Computed values

- bcc Mo symmetric tilt Σ9 (114)/[1-10] GB with Y solute, most stable site, one solute atom per 0.84 nm²: r²SCAN smallest Y-Mo spacing around the Y solute 2.88 Å, Bader charge on the Y solute atom 1.53 e, atomic magnetic moment of the Y solute, Hirshfeld partitioning 0.00 μB, Voronoi cell volume of the Y solute 20.9 Å³